DFT results

Task: estimate the r2SCAN+rVV10 result for Cu2Ge (P4/nmm) (remark: doubtful: it includes the strain energy of another functional's geometry).
Answer: formation energy 0.1 eV/atom

Task: estimate the vdW-DF2 result for Hg3 Pb3 S2 Te4 (P4mm, #99) (remark: doubtful: it includes the strain energy of another functional's geometry).
Answer: formation energy -0.1 eV/atom

Q: What does rev-vdW-DF2 give for In3 S1 Se2 (P3m1, #156)?
A: The formation energy is -0.5 eV/atom.

Q: What does TM give for Cd6 S2 Se1 Te3 (C2/m, #12) (remark: doubtful: it includes the strain energy of another functional's geometry)?
A: The formation energy is -0.4 eV/atom.